First-principles data

HSE06 on r²SCAN geometries predicts that an In atom (bonded to 6 O; 2.55 Å from the defect) at interstitial H (charge -1; as a hydroxyl; nearest metals In at 2.3 Å, In at 2.6 Å, In at 2.7 Å, In at 2.8 Å and In at 3.0 Å) in amorphous In₂O₃ (a-In₂O₃) (remark: such values missed their lab check, which had only other elements; a learned potential made the glass; it may ionize in a larger cell; metals trap two of the electrons, and in HSE06 such forms are almost never as stable as charge +1; includes a lasting rearrangement of the glass) has a quadrupole coupling C_Q of ¹¹⁵In of 74 MHz.
HSE06 predicts that a C interstitial defect (Cᵢ) in β-N₄Si₃ (charge +1, spin 1/2, about C1 symmetry, nucleus: Si with 4 N at 1.70 to 1.74 Å, 2.42 Å from the atom with the most spin) (remark: the isotropic part lacks core polarization) has an isotropic ²⁹Si hyperfine coupling a of -62.7 MHz and an axial ²⁹Si hyperfine coupling b (A∥ = a + 2b) of -3.62 MHz.
detailed balance with unit sticking on optB88-vdW//rev-vdW-DF2 predicts that adsorbed CH₃CCCCH on Mo(110) (remark: the same calculation in rev-vdW-DF2 missed its lab check on binding energies) has a log10 of the desorption rate constant in s⁻¹ (200 °C) of -37.8, a log10 of the desorption rate constant in s⁻¹ (300 °C) of -27.9 and a log10 of the desorption rate constant in s⁻¹ (400 °C) of -21.0.
RPBE//PBE0-D3(BJ) predicts that the gas-phase reaction Si(CH3)3(OCH(CH2N(CH3)2)(CH3)) → CH3N(CH3)CH2CHCH2 + Si(CH3)3(OH) (remark: the same calculation in ωB97M-V missed its lab check on main-group barriers) has an activation enthalpy at 298 K (one step) of 215.4 kJ/mol.
r2SCAN predicts that an O atom (bonded to 2 In and 1 Ga; 2.90 Å from the defect) at an O vacancy (charge +2; the missing O was bonded to 3 In and 1 Ga; nearest metals In at 2.2 Å, In at 2.4 Å, Ga at 2.6 Å, In at 2.8 Å and In at 3.8 Å) in amorphous In-Ga-Zn oxide (In:Ga:Zn = 4:1:1) (remark: not checked against measurements; a learned potential made the glass; without the cell's charged background, about 0.2 eV higher per unit of positive charge; with the core hole its sign may differ) has an initial-state O 1s binding-energy shift (relative to its element's mean in the defect-free film) of -0.12 eV and an initial-state O 1s binding-energy shift (relative to the same atom without the defect) of -0.07 eV.
PBE0-D3(BJ)//ωB97X-D3(BJ) predicts that the gas-phase dissociative electron attachment e⁻ + ZrCl3(NEt2) → ZrCl3 + NEt2⁻ (remark: not checked against measurements) has a thermochemical threshold energy at 0 K of 3.20 eV.
LAK on r²SCAN geometries gives an O atom (bonded to 2 In, 1 Ga and 1 Zn; 2.88 Å from the defect) at interstitial H (charge -1; as H on metal; nearest metals In at 1.8 Å, Zn at 1.8 Å, In at 2.8 Å, Zn at 2.8 Å and Zn at 3.0 Å) in amorphous In-Ga-Zn oxide (In:Ga:Zn = 3:1:2) (remark: such values missed their lab check; a learned potential made the glass; usually not the lowest form at this charge; includes a lasting rearrangement of the glass) a quadrupole coupling C_Q of ¹⁷O of 3.28 MHz.
DLPNO-CCSD(T)/CBS//B3LYP-D4 plus ωB97M-V/SMD solvation predicts that the aqueous reaction H3PO4 + Zn(OH)(OIn(OH)2(H2O))(H2O)2 → P(O)(OH)2(OIn(OH)2(H2O)) + Zn(OH)2(H2O)2 (1 molar in pure water, molecules treated as undissociated, explicit solvent omitted) (remark: checked against only a few measurements) has a Gibbs energy of reaction at 25 °C of 11.3 kJ/mol.
rev-vdW-DF2//r²SCAN+rVV10 predicts that SiH₃Cl adsorbed on the α-quartz SiO₂ (0001) surface (9.7 geminal silanols nm⁻²) (molecularly adsorbed at 0.70 per nm²) (remark: the same calculation in r2SCAN+rVV10 missed its lab check) has an adsorption energy (negative if bound) of -0.25 eV.
r²SCAN on HSE06 geometries predicts that a Pt substitutional on Ga (Pt(Ga)) in GaInO₄Zn (No. 10) (Ga and Zn ordered in rows, charge +2, spin 1/2, about C1 symmetry, nucleus: O with 1 Pt at 1.91 Å, 1 Ga at 1.93 Å and 1 Zn at 2.13 Å, 1.91 Å from the atom with the most spin) (remark: in a test radical the isotropic part was over 25% off the all-electron value) has an isotropic ¹⁷O hyperfine coupling a of -45.5 MHz and an axial ¹⁷O hyperfine coupling b (A∥ = a + 2b) of -22.3 MHz.
scalar-relativistic LDA gives a two-atom system of uncharged Li and Ar in free space (lowest-lying state found, central collision (b = 0), energy in the centre-of-mass frame) (remark: not checked against measurements) a distance of closest approach (at 1000 eV) of 0.2372 Å and a distance of closest approach (at 3000 eV) of 0.1242 Å.
r²SCAN+rVV10 gives H₂O on clean MgO(100) (molecularly adsorbed at 0.71 per nm²) a net Bader charge on the adsorbate of -0.07 e and a vacuum level shift on adsorption of 0.06 eV.
a mean-field microkinetic model on r²SCAN+rVV10//rev-vdW-DF2 (worse than guessing on published processes) predicts that ABC-type thermal ALD of Ir on Ir(111) (A = Ir(CH₂CHCH₂)₃, B = O₃, C = H₂) (doses: 10 Pa for 2 s then 100 Pa for 10 s then 100 Pa for 10 s, with 5 s purges) (remark: this model missed its lab check; the precursor already loosens a ligand as it lands; the model has no sink for the precursor's carbon, so any that stays limits growth; self-limited growth) has a net Ir growth per cycle (200 °C) of 2.0 atoms/nm² and a net Ir growth per cycle (300 °C) of 2.5 atoms/nm².
HSE06 predicts that monoclinic (P21/c) HfO2 with Y on 9.38% of the cation sites and P on 9.38% of the cation sites (stress-free, one quasi-random Hf26Y3P3O64 cell) (remark: not checked against measurements) has a mean optical permittivity of 4.00.
ωB97M-V/SMD//B3LYP-D4 with 12 explicit outer waters gives the [Cu(C₆H₅O₂)(OH)]⁻ anion in water (linear, singlet, ligand bound by 1 phenolic O, protonated at phenolic O; ligand, in any protonation state: catecholate) a total intrinsic atomic orbital charge on the outer waters of -0.38 e.
r²SCAN+SOC + Boltzmann transport gives Ag₂Ge₂Sr (No. 139) (remark: the same calculation in r2SCAN missed its lab check) an electron mean free path at 295 K, as ρλ over the phonon-limited resistivity (along a) of 11.9 nm, an electron mean free path at 295 K, as ρλ over the phonon-limited resistivity (along c) of 13.2 nm, a current-weighted electron mean free path at 295 K (along a) of 12.5 nm and a current-weighted electron mean free path at 295 K (along c) of 13.5 nm.